DFT results

At the r²SCAN level, Ag3Sb in Pmmn shows a bulk modulus B0 of 84 GPa.

According to r2SCAN+rVV10, SrInSe2 in P4/mmm has a bulk modulus B0 of 51 GPa.

According to r²SCAN, monoclinic Pr₂SiO₄Te has a bulk modulus B0 of 83 GPa.

At the r²SCAN level, Mg1 Sc1 Y3 in C2/m shows a bulk modulus B0 of 43 GPa.

According to r2SCAN+rVV10, K1 Na1 Se1 in Pnma has a bulk modulus B0 of 25 GPa.

At the r2SCAN+U level, Fe1 La3 O7 in Cmcm shows a bulk modulus B0 of 115 GPa.

According to r²SCAN, Ti3Mn3Ge2Si in P-62m has a bulk modulus B0 of 120 GPa.

According to r²SCAN, Au2 Sc1 Si2 Y1 in P3m1 has a bulk modulus B0 of 113 GPa.

According to r²SCAN, C14 Laves phase ThMn2 in P63/mmc has a bulk modulus B0 of 61 GPa.

According to r²SCAN, B1 Co3 Sn1 in Pm3̄m has a bulk modulus B0 of 188 GPa.

At the r2SCAN+rVV10 level, C₁₃H₁₆N₂S in P1̄ shows a bulk modulus B0 of 11 GPa.

At the r²SCAN level, Al3 Cu2 Pd1 in P4/mmm shows a bulk modulus B0 of 146 GPa.

According to r2SCAN+U, RbCr(C₂O₄)₂·2H₂O in C2/m has a bulk modulus B0 of 21 GPa.

According to r²SCAN, Zr3NiPtCuAl3 in P-6 has a bulk modulus B0 of 148 GPa.

At the r2SCAN+rVV10 level, Zr6CI12 in R-3 shows a bulk modulus B0 of 21 GPa.

According to r²SCAN, O5 Pb2 Te1 in C2/c has a bulk modulus B0 of 80 GPa.

According to r²SCAN, O14 Rh1 Si2 Sr8 in C2 has a bulk modulus B0 of 96 GPa.

At the r²SCAN level, Ca2 Ge2 Mg1 in P4/mbm shows a bulk modulus B0 of 50 GPa.

According to r2SCAN+U, Ni6OF11 in P1 has a bulk modulus B0 of 123 GPa.

According to r²SCAN, Li2Co12P7 in P-6 has a bulk modulus B0 of 194 GPa.

According to r²SCAN, Cu1 In1 S3 Zr1 in P2₁/m has a bulk modulus B0 of 41 GPa.

According to r²SCAN, Pt1 Ti1 in Pnma has a bulk modulus B0 of 187 GPa.

At the r²SCAN level, Al1 Cu1 Mg3 Pt1 Y3 in P6̄ shows a bulk modulus B0 of 67 GPa.

According to r²SCAN, Al1 La3 Zn3 in C2/m has a bulk modulus B0 of 48 GPa.